At the r2SCAN meta-GGA level, an O atom (bonded to 2 Ga; 3.99 Å from the defect) at an O vacancy with one H 3.9 Å away (charge -1; as H on metal; the missing O was bonded to 2 Ga and 2 Zn; the metals nearest to the vacant site are Ga at 1.4 Å, Ga at 1.7 Å, Ga at 2.1 Å, Ga at 3.0 Å and Ga at 3.6 Å) in gallium zinc oxide (amorphous, 5 Ga per 1 Zn) (remark: such values missed their lab check; a learned potential made the glass; metals trap two of the electrons) shows a NQCC C_Q for ¹⁷O of 5.85 MHz and a quadrupolar asymmetry parameter ηQ of 0.60.

According to HSE06 on r2SCAN geometries, an O atom (bonded to 2 In and 1 Ga; to 2 In, 1 Ga and 1 Zn without the defect; 3.22 Å from the defect) at an O vacancy with one H 4.6 Å away (charge +1; as H on metal; the missing O was bonded to 1 In and 3 Zn; the metals nearest to the vacant site are Zn at 1.9 Å, Zn at 2.3 Å, In at 2.6 Å, Zn at 2.9 Å and Ga at 3.2 Å) in amorphous InGaZnO4 quenched at 270 K/ps (remark: such values missed their lab check; a learned potential made the glass; includes a lasting rearrangement of the glass) has a NQCC C_Q for ¹⁷O of 2.65 MHz.

According to HSE06 on r2SCAN geometries, an O atom (bonded to 1 Ga and 3 Zn; 3.75 Å from the defect) at an O vacancy (charge 0; the missing O was bonded to 3 In; nearest metals In at 1.8 Å, In at 2.0 Å, In at 2.5 Å, Zn at 3.4 Å and Ga at 3.5 Å) in amorphous InGaZnO_x (In/Ga/Zn molar ratio 2/3/1) (remark: such values missed their lab check; a learned potential made the glass) has a NQCC C_Q for ¹⁷O of -1.89 MHz.

According to LAK on r2SCAN geometries, an O atom (bonded to 1 Ga and 2 Zn; 2.99 Å from the defect) at interstitial H (charge +1; as a hydroxyl; nearest metals Ga at 2.4 Å, Zn at 2.4 Å, Zn at 2.5 Å, Ga at 2.6 Å and Zn at 2.7 Å) in gallium zinc oxide (amorphous, 1 Ga per 5 Zn) (remark: such values missed their lab check; a learned potential made the glass) has a NQCC C_Q for ¹⁷O of 3.25 MHz.

According to r2SCAN meta-GGA, an O atom (bonded to 2 In and 2 Zn; 2.81 Å from the defect) at an O vacancy holding one H (charge +1; as H on metal; the missing O was bonded to 1 In, 1 Ga and 1 Zn; nearest metals Zn at 1.9 Å, In at 2.2 Å, In at 3.0 Å, Zn at 3.1 Å and Zn at 3.1 Å) in amorphous InGaZnO_x (In/Ga/Zn molar ratio 2/1/3) (remark: such values missed their lab check; a learned potential made the glass; includes a lasting rearrangement of the glass) has a NQCC C_Q for ¹⁷O of -2.23 MHz and a quadrupolar asymmetry parameter ηQ of 0.81.

At the r2SCAN meta-GGA level, an O atom (bonded to 1 Ga and 2 Zn at 1.83 to 1.95 Å) in gallium zinc oxide (amorphous, 1 Ga per 2 Zn) (defect-free, quenched sample 3) (remark: such values missed their lab check; a learned potential made the glass; the sign means little, as η is near 1) shows a NQCC C_Q for ¹⁷O of 4.39 MHz and a quadrupolar asymmetry parameter ηQ of 0.97.

According to LAK on r2SCAN geometries, an O atom (bonded to 3 Ga; 2.96 Å from the defect) at interstitial H (charge +1; as a hydroxyl; nearest metals Zn at 2.4 Å, Ga at 2.4 Å, Ga at 2.6 Å, Zn at 2.6 Å and Ga at 2.8 Å) in gallium zinc oxide (amorphous, 2 Ga per 1 Zn) (remark: such values missed their lab check; a learned potential made the glass; includes a lasting rearrangement of the glass; the sign means little, as η is near 1) has a NQCC C_Q for ¹⁷O of 4.98 MHz.

At the r2SCAN meta-GGA level, an O atom (bonded to 2 In, 1 Ga and 1 Zn; 2.89 Å from the defect) at an O vacancy holding one H (charge -1; as H on metal; the missing O was bonded to 3 In and 1 Zn; nearest metals In at 1.8 Å, In at 2.1 Å, Zn at 2.2 Å, In at 2.3 Å and Ga at 3.2 Å) in amorphous InGaZnO_x (In/Ga/Zn molar ratio 2/1/1) (remark: such values missed their lab check; a learned potential made the glass; it may ionize in a larger cell; metals trap two of the electrons, and in HSE06 such forms are almost never as stable as charge +1) shows a NQCC C_Q for ¹⁷O of 2.95 MHz and a quadrupolar asymmetry parameter ηQ of 0.88.

According to LAK on r2SCAN geometries, an O atom (bonded to 2 Ga and 1 Zn; 2.90 Å from the defect) at an O vacancy holding one H (charge -1; as H on metal; the missing O was bonded to 1 In, 1 Ga and 1 Zn; nearest metals Zn at 1.7 Å, Ga at 1.9 Å, In at 2.6 Å, Ga at 3.0 Å and Ga at 3.4 Å) in amorphous In-Ga-Zn oxide (In:Ga:Zn = 1:2:1) (remark: such values missed their lab check; a learned potential made the glass; it may ionize in a larger cell; metals trap two of the electrons, and in HSE06 such forms are almost never as stable as charge +1) has a NQCC C_Q for ¹⁷O of 4.88 MHz.

According to r2SCAN meta-GGA, an O atom (bonded to 2 Ga and 1 Zn at 1.82 to 1.98 Å) (the higher in coupling of 2 such) in amorphous InGaZnO_x (In/Ga/Zn molar ratio 1/4/1) (defect-free, quenched sample 3) (remark: such values missed their lab check; a learned potential made the glass) has a NQCC C_Q for ¹⁷O of 5.46 MHz and a quadrupolar asymmetry parameter ηQ of 0.83.

According to LAK on r2SCAN geometries, an O atom (bonded to 2 In and 2 Ga; 2.17 Å from the defect) at an O vacancy (charge +2; the missing O was bonded to 1 In and 2 Ga; nearest metals Ga at 2.1 Å, Ga at 2.2 Å, In at 2.3 Å, Ga at 3.2 Å and In at 3.5 Å) in indium gallium oxide (amorphous, 2 In per 1 Ga) (remark: such values missed their lab check; a learned potential made the glass) has a NQCC C_Q for ¹⁷O of -2.18 MHz.

According to LAK on r2SCAN geometries, an O atom (bonded to 4 Zn; 3.44 Å from the defect) at an O vacancy (charge 0; the missing O was bonded to 1 Ga and 3 Zn; nearest metals Ga at 1.6 Å, Zn at 1.7 Å, Zn at 1.8 Å, Zn at 2.7 Å and Zn at 3.0 Å) in amorphous InGaZnO_x (In/Ga/Zn molar ratio 1/3/6) (remark: such values missed their lab check; a learned potential made the glass) has a NQCC C_Q for ¹⁷O of -1.32 MHz.

At the r2SCAN meta-GGA level, an O atom (bonded to 4 Zn; 3.70 Å from the defect) at interstitial H (charge -1; as a hydroxyl; nearest metals Zn at 2.5 Å, Zn at 2.6 Å, Zn at 2.6 Å, Zn at 2.7 Å and In at 2.7 Å) in indium zinc oxide (amorphous, 1 In per 5 Zn) (remark: such values missed their lab check; a learned potential made the glass; it may ionize in a larger cell; metals trap two of the electrons, and in HSE06 such forms are almost never as stable as charge +1; includes a lasting rearrangement of the glass) shows a NQCC C_Q for ¹⁷O of -1.92 MHz and a quadrupolar asymmetry parameter ηQ of 0.60.

At the r2SCAN meta-GGA level, an O atom (neighbours Zn at 1.99 Å (which has 4 O), In at 2.09 Å (4 O), In at 2.18 Å (5 O), In at 2.30 Å (5 O); 2.65 Å from the defect) at an O vacancy holding one H (charge +1; as H on metal; the missing O was bonded to 4 In; nearest metals In at 1.9 Å, In at 2.4 Å, In at 2.4 Å, In at 2.8 Å and Zn at 3.5 Å) in amorphous In-Zn oxide (In:Zn = 2:1) (remark: such values missed their lab check; a learned potential made the glass) shows a NQCC C_Q for ¹⁷O of -2.15 MHz and a quadrupolar asymmetry parameter ηQ of 0.66.

According to HSE06 on r2SCAN geometries, an O atom (of a hydroxyl; neighbours Zn at 1.99 Å (which has 4 O), Zn at 2.01 Å (4 O), Zn at 2.04 Å (4 O); H at 1.028 Å; 1.03 Å from the defect) at interstitial H (charge -1; as a hydroxyl; nearest metals Zn at 2.2 Å, Zn at 2.3 Å, Zn at 2.4 Å, Zn at 2.5 Å and Zn at 2.8 Å) in gallium zinc oxide (amorphous, 1 Ga per 1 Zn) (remark: such values missed their lab check; a learned potential made the glass; metals trap two of the electrons; includes a lasting rearrangement of the glass) has a NQCC C_Q for ¹⁷O of -2.80 MHz and a quadrupolar asymmetry parameter ηQ of 0.89.

According to HSE06 on r2SCAN geometries, an O atom (bonded to 1 In and 2 Ga at 1.82 to 2.15 Å) in amorphous In-Ga oxide (In:Ga = 1:5) (defect-free, quenched sample 4) (remark: such values missed their lab check; a learned potential made the glass) has a NQCC C_Q for ¹⁷O of 6.34 MHz.